First-principles data

Calculations on an O atom (neighbours Zn at 1.91 Å (which has 4 O), Zn at 1.93 Å (4 O), In at 2.06 Å (5 O)) in In-Ga-Zn oxide (amorphous, 1:1:2 metal atomic ratio) (pristine, quenched model 7) with r²SCAN (remark: not checked against measurements; a learned potential made the glass) yield an O 1s binding energy shift in the initial-state approximation, relative to the O mean in the pristine film of -0.25 eV.